Simulation summary

| formula | space group | case | functional | remark | result |
|---|---|---|---|---|---|
| Ba$_{2}$YSbO$_{6}$ | Fm$\bar{3}$m | at the lattice parameters of Ba$_{2}$ScSbO$_{6}$ | B3PW91 | - | theoretical bandgap 6.7 eV |
| Ti$_{2}$RhPtGa$_{2}$ | P$\bar{6}$m2 | - | BLYP | - | average volume per atom 16 Å^3/atom |
| CdNiC$_{2}$O$_{6}$ | R$\bar{3}$ | +2% equibiaxial strain in (0001), other strain components zero | sX-LDA | - | theoretical bandgap 5.0 eV |
| CaNiMnGe$_{2}$ | I$\bar{4}$m2 | - | PBEsol | - | polycrystalline shear wave velocity 2.740 km s⁻¹; Debye characteristic temperature from elastic data 356.9 K |
| Zn3N2 | P-3m1 | - | EV93 | - | average DOS within approximately ±0.2 eV of the Fermi level 0.035 states/eV per atom |
| Y$_{3}$ZnGa$_{3}$Ge$_{2}$ | P$\bar{6}$2m | - | MACE-MPA-0 (machine-learned potential) | - | shear modulus (VRH average) 27.16 GPa; Hill-averaged Young's modulus 72.24 GPa; elastic stiffness coefficient c$_{11}$ 93.47 GPa; elastic stiffness coefficient c$_{12}$ 64.31 GPa; elastic stiffness coefficient c$_{13}$ 45.96 GPa; elastic stiffness coefficient c$_{33}$ 140.4 GPa |
| CoIr$_{3}$Sb$_{4}$Se$_{4}$ | R3 | - | PBEsol | - | theoretical bandgap 0.7 eV |
| HfNb$_{2}$Si$_{6}$ | C222 | - | PBEsol | - | ΔE$_{f}$ -0.6 eV per atom |
| TiAg$_{2}$Au | Fmmm | - | SevenNet-l3i5 (machine-learned potential) | - | ω$_{max}$(Γ) of the simulation cell 182.3 cm-1 |
| CaMg2Sb2 | P-3m1 | +3% biaxial strain in the (0001) plane | PBEsol | - | reciprocal of the direction-averaged inverse hole effective mass 0.187 m0; elastic strain energy 14.04 meV atom⁻¹; average of the two in-plane principal stresses (tension taken as positive) 2.585 GPa |
| Mg$_{4}$La | I4/m | - | vdW-DF-C09 | - | ΔE$_{f}$ 0.0 eV per atom |
| Ti$_{2}$NbV$_{2}$Fe | C2/m | - | HSE06 | - | average volume per atom 15 Å^3/atom |
| TiAgB | Cmcm | (100) plane strained biaxially by -2.4% | r2SCAN | - | lowest optical-branch frequency at the BZ center (negative for an imaginary mode) 151.1 cm-1 |
| PbB$_{2}$SeS$_{3}$ | C2 | - | RPA@r2SCAN | - | mixing energy relative to PbB$_{2}$Se$_{4}$ and PbB$_{2}$S$_{4}$ in the I422 structure 7.111 meV atom⁻¹ |
| Sr$_{2}$SbBr | I4$_{1}$/amd | - | PBEsol | - | average volume per atom 35 Å^3/atom |
| BiGaO$_{3}$ | Cm | at 3 GPa | LDA | - | ⟨ε$_{∞}$⟩ 5.638; directionally averaged long-wavelength refractive index 2.374 |
| CdIn2Te4 | I4/m | - | LDA | - | ΔE$_{f}$ -0.2 eV per atom |
| Sr$_{6}$Te$_{2}$S$_{3}$Se | C2 | - | HSE06 | doubtful | electron effective mass m* 0.39 m0 |
| ZrTi | P4/mmm | - | PBEsol | - | average volume per atom 19 Å^3/atom |
| Au$_{2}$InBS$_{4}$ | I$\bar{4}$ | - | PET-OMat-S (machine-learned potential) | - | average volume per atom 20 Å^3/atom |
| TaAs | I41md | +4.5% shear strain between [001] and [110] | mBJ | - | theoretical bandgap 0.0 eV |
| LiCa2SbO | P4/mmm | - | r2SCAN | - | electron effective mass m* 0.16 m0 |
| AgInZrTe3 | P21/m | - | PBEsol | - | shear modulus (VRH average) 19.03 GPa; Hill-averaged Young's modulus 47.83 GPa; polycrystalline Poisson's ratio ν (Hill average) 0.257; polycrystalline P-wave velocity 2.904 km s⁻¹; polycrystalline shear wave velocity 1.662 km s⁻¹; Debye characteristic temperature from elastic data 181.1 K |
| Hf$_{2}$GaC | R$\bar{3}$m | - | HSE06 | - | incompressibility 145 GPa |
| Nb$_{4}$CN$_{3}$ | Amm2 | - | SevenNet-l3i5 (machine-learned potential) | - | average volume per atom 11 Å^3/atom |
| Nb$_{3}$Ta$_{4}$Mo | P4/mmm | - | r2SCAN+SOC | - | average volume per atom 18 Å^3/atom |
| Sr$_{2}$RuCdO$_{6}$ | C2/m | - | MACE-MPA-0 (machine-learned potential) | - | incompressibility 113 GPa |
| LaHgSi | I4$_{1}$md | - | PBEsol | without LO-TO splitting | highest-frequency Γ mode without LO–TO splitting 321 cm-1 |
| L21 VNi$_{2}$Sn | - | - | rMS-RPBEl | - | average DOS within approximately ±0.2 eV of the Fermi level 1.078 states/eV per atom; avg. Fermi velocity v$_{F}$ 2.279 10⁵ m/s; spin polarization around the Fermi energy 36.72 %; maximum local spin moment 1.710 Bohr magnetons |
| YZr$_{2}$Al$_{6}$ | P6/mmm | - | PBEsol | - | ΔE$_{f}$ -0.5 eV per atom |
| Cu$_{3}$TaS$_{3}$Te | R3m | +2.25% [0001]/[1$\bar{1}$00] shear strain | SCAN | - | theoretical bandgap 1.7 eV |
| SrSc$_{2}$O$_{4}$ | Fd$\bar{3}$m | - | HSE06 | - | theoretical bandgap 5.3 eV |